Conduction-band electrons in monoclinic silver platinum sulfide (AgPt2S4) (#10) was studied in HSE06 with spin–orbit coupling, where its Seebeck coefficient at 300 K (doping 1e+18 per cm³) equals -449 μV/K, its Seebeck coefficient at 300 K (doping 1e+19 per cm³) equals -258 μV/K, its Seebeck coefficient at 300 K (doping 1e+20 per cm³) equals -104 μV/K and its Seebeck coefficient at 300 K (doping 1e+21 per cm³) equals -37 μV/K.

Within HSE06 with spin–orbit coupling, holes in CaAg2GeSe4 (I222) is found to have a Seebeck coefficient at 300 K (doping 1e+18 per cm³) of 371 μV/K, a Seebeck coefficient at 300 K (doping 1e+19 per cm³) of 183 μV/K and a Seebeck coefficient at 300 K (doping 1e+20 per cm³) of 55 μV/K.